Computed values

Calculations on trigonal Ca₂P₂Sr [P3̄m1, trigonal] with DFT-r2SCAN yield a formation energy of -1.35 eV atom⁻¹.

With harmonic phonons in HSE06 (as a correction to r2SCAN's), we obtain for trigonal O₉Sr₄Ta₂ [P3̄c1, trigonal] a one-dimensional root-mean-square displacement of oxygen at 298 K (HSE06) of 0.099 Å and an average vibrational frequency of oxygen atoms with the HSE06 hybrid functional of 418 cm^-1.

With the bands' velocities (r2SCAN, with PBEsol's spin-orbit correction), we obtain for hexagonal S₃Sc₄Tl [P6₃/mmc, hexagonal] an unscreened free-carrier plasma energy (r2SCAN meta-GGA, any SOC correction included) of 2.89 eV.

Calculations on monoclinic As₄Ni₄Zr₃ [Pm, monoclinic] with DFT-r2SCAN yield a bulk modulus of 144 GPa.

Calculations on the (10-12) surface of MnCo3Ge2 [P-3m1] with DFT-r2SCAN yield a workfunction of 4.64 eV.

Calculations on orthorhombic AuRb₃Sn₄ [Pmmn, orthorhombic] with r2SCAN+rVV10 yield a calculated density of 5.01 g/cc, an E_compound − E_competing phases of -31 meV/atom and a crystal binding energy relative to isolated atoms of 2.87 eV atom⁻¹.

With r2SCAN+rVV10, we obtain for monoclinic Cs₂Mg₃P₄Sn [Cm, monoclinic] a lattice thermal conductivity along the a axis at 300 K from the Boltzmann transport equation with r2SCAN of 1.72 W m-1 K-1, a lattice thermal conductivity along the b axis at 300 K (BTE, r2SCAN) of 3.63 W m-1 K-1, a κph ∥ c (300 K, BTE, r2SCAN) of 2.16 W m-1 K-1, a mean free path above which phonons carry half of the heat at 300 K (Boltzmann transport, r²SCAN) of 36.1 nm, a direction-averaged phonon thermal conductivity of the isotopically pure crystal at 300 K from the Boltzmann transport equation with r2SCAN of 2.52 W m-1 K-1 and a Γ_4ph/Γ_total of heat-carrying phonons at 300 K (r2SCAN, BTE) of 8.7 %.

Calculations on monoclinic Ag₅Cl₅Hg₄P₈ [C2/m, monoclinic] with r2SCAN+rVV10 yield a computed band gap Eg of 1.37 eV.

Calculations on orthorhombic Al₄Si₂Th(111) [Cmmm, orthorhombic] with DFT-r2SCAN yield a specific surface energy of 1.02 J/m².

With DFT-HSE06, we obtain for monoclinic AsGe₂P₃Zn₂ [C2, monoclinic] a formation energy of -0.26 eV atom⁻¹.

Calculations on cubic Cd₃HgSe₄ [P4̄3m, cubic] with an optimally tuned hybrid with spin-orbit coupling yield a computed band gap Eg of 1.24 eV.

Calculations on monoclinic HLuO₂ [P2₁/m, monoclinic] with DFT-HSE06 yield a computed band gap Eg of 5.56 eV.